Simulation summary

- amorphous In-Zn-O with In:Zn = 1:1, In atom (bonded to 5 O; to 6 O without the defect; 2.06 Å from the defect) at an O vacancy (charge 0; the missing O was bonded to 2 In and 1 Zn; nearest metals Zn at 1.7 Å, In at 1.7 Å, In at 2.1 Å, In at 3.2 Å and In at 3.4 Å): r2SCAN meta-GGA (remark: such values missed their lab check, which had only other elements; a learned potential made the glass) ¹¹⁵In quadrupolar coupling constant C_Q -254 MHz, quadrupole asymmetry parameter η 0.63
- amorphous InGaZnO4, In atom (bonded to 6 O; 3.88 Å from the defect) at an O vacancy holding one H (charge +1; as H on metal; the missing O was bonded to 2 Ga and 1 Zn; nearest metals Ga at 1.8 Å, Zn at 1.8 Å, Ga at 2.9 Å, Zn at 3.8 Å and Ga at 3.9 Å): HSE06 on r²SCAN geometries (remark: such values missed their lab check, which had only other elements; a learned potential made the glass) ¹¹⁵In quadrupolar coupling constant C_Q -239 MHz
- amorphous In-Ga oxide (In:Ga = 1:1), In atom (bonded to 5 O; 2.11 Å from the defect) at an O vacancy (charge +2; the missing O was bonded to 2 In and 1 Ga; nearest metals In at 2.1 Å, In at 2.7 Å, Ga at 3.0 Å, Ga at 3.1 Å and Ga at 3.2 Å): r2SCAN meta-GGA (remark: such values missed their lab check, which had only other elements; a learned potential made the glass; includes a lasting rearrangement of the glass) ¹¹⁵In quadrupolar coupling constant C_Q 280 MHz, quadrupole asymmetry parameter η 0.84
- amorphous mixed oxide of indium, gallium and zinc in the atomic proportions 3:1:1, In atom (bonded to 6 O at 2.10 to 2.28 Å), defect-free, quenched sample 3: LAK on r²SCAN geometries (remark: such values missed their lab check, which had only other elements; a learned potential made the glass) ¹¹⁵In quadrupolar coupling constant C_Q -210 MHz
- amorphous mixed oxide of indium, gallium and zinc in the atomic proportions 10:1:1, In atom (bonded to 5 O and 1 H; to 6 O without the defect; 2.21 Å from the defect) at an O vacancy holding one H (charge -1; as H on metal; the missing O was bonded to 4 In; nearest metals In at 2.2 Å, In at 2.2 Å, In at 2.2 Å, In at 2.3 Å and In at 3.6 Å): r2SCAN meta-GGA (remark: such values missed their lab check, which had only other elements; a learned potential made the glass; it may ionize in a larger cell; metals trap two of the electrons, and in HSE06 such forms are almost never as stable as charge +1; the sign means little, as η is near 1) ¹¹⁵In quadrupolar coupling constant C_Q -228 MHz, quadrupole asymmetry parameter η 0.96
- amorphous In2O3, In atom (bonded to 5 O; to 6 O without the defect; 2.33 Å from the defect) at an O vacancy (charge +2; the missing O was bonded to 3 In; nearest metals In at 2.1 Å, In at 2.1 Å, In at 2.3 Å, In at 3.5 Å and In at 3.6 Å): HSE06 on r²SCAN geometries (remark: such values missed their lab check, which had only other elements; a learned potential made the glass; includes a lasting rearrangement of the glass) ¹¹⁵In quadrupolar coupling constant C_Q 127 MHz
- amorphous mixed oxide of indium, gallium and zinc in the atomic proportions 4:1:1, In atom (bonded to 5 O; 3.35 Å from the defect) at interstitial H (charge -1; as a hydroxyl; nearest metals In at 2.3 Å, Zn at 2.4 Å, In at 2.6 Å, In at 2.7 Å and In at 3.4 Å): HSE06 on r²SCAN geometries (remark: such values missed their lab check, which had only other elements; a learned potential made the glass; it may ionize in a larger cell; metals trap two of the electrons, and in HSE06 such forms are almost never as stable as charge +1; includes a lasting rearrangement of the glass) ¹¹⁵In quadrupolar coupling constant C_Q 456 MHz
- amorphous In-Ga-Zn oxide (In:Ga:Zn = 2:1:1), In atom (bonded to 6 O; 2.87 Å from the defect) at interstitial H (charge +1; as a hydroxyl; nearest metals In at 2.6 Å, Ga at 2.6 Å, In at 2.6 Å, Ga at 2.6 Å and In at 2.9 Å): r2SCAN meta-GGA (remark: such values missed their lab check, which had only other elements; a learned potential made the glass; includes a lasting rearrangement of the glass) ¹¹⁵In quadrupolar coupling constant C_Q -156 MHz, quadrupole asymmetry parameter η 0.79
- amorphous mixed oxide of indium, gallium and zinc in the atomic proportions 2:2:1, In atom (bonded to 5 O at 2.12 to 2.18 Å), defect-free, quenched sample 1: r2SCAN meta-GGA (remark: such values missed their lab check, which had only other elements; a learned potential made the glass) ¹¹⁵In quadrupolar coupling constant C_Q 296 MHz, quadrupole asymmetry parameter η 0.11
- amorphous In-Ga-Zn oxide (In:Ga:Zn = 1:1:2), In atom (bonded to 6 O; 3.87 Å from the defect) at interstitial H (charge -1; as H on metal; nearest metals Zn at 1.7 Å, In at 1.9 Å, Zn at 3.2 Å, Ga at 3.3 Å and Ga at 3.3 Å): LAK on r²SCAN geometries (remark: such values missed their lab check, which had only other elements; a learned potential made the glass; usually not the lowest form at this charge) ¹¹⁵In quadrupolar coupling constant C_Q 331 MHz
- amorphous In-Ga-Zn oxide (In:Ga:Zn = 2:1:2), In atom (bonded to 5 O at 2.06 to 2.28 Å), defect-free, quenched sample 4: r²SCAN with semicore states (remark: such values missed their lab check, which had only other elements; a learned potential made the glass) ¹¹⁵In quadrupolar coupling constant C_Q 270 MHz
- amorphous In-Zn oxide (In:Zn = 1:5), In atom (bonded to 5 O; 2.88 Å from the defect) at an O vacancy holding two H (charge +2; as one H on metal and a hydroxyl; the missing O was bonded to 3 In; nearest metals In at 2.1 Å, In at 2.2 Å, In at 2.9 Å, Zn at 3.5 Å and In at 3.6 Å): LAK on r²SCAN geometries (remark: such values missed their lab check, which had only other elements; a learned potential made the glass) ¹¹⁵In quadrupolar coupling constant C_Q 266 MHz